1. VTiHf2O8 in C2/m: PET-OMat-S (machine-learned potential) bulk modulus B_0 212 GPa
2. NiSe2 in P6_3mc: r²SCAN+D3(BJ) bulk modulus B_0 60 GPa